According to HISS, a near-interface Si dangling bond with three C back-bonds at SiO2 on both polar faces of 4H-SiC, in model 3 (0.6 Å into the 4H-SiC from interface 1, the Si face, (0001), of 4H-SiC against SiO2, total charge +1, reaction: Si-H → bare Si + H in a nearby bond) (remark: one path at one site in one model; the bonds that change differ from those named; the same calculation in HSE06 missed its lab check) has an energy of the transition state relative to the neutral passivated site alone and a hole at the valence edge of 4H-SiC of 1.81 eV and an energy of the final state relative to the neutral passivated site alone and a hole at the valence edge of 4H-SiC of 0.80 eV.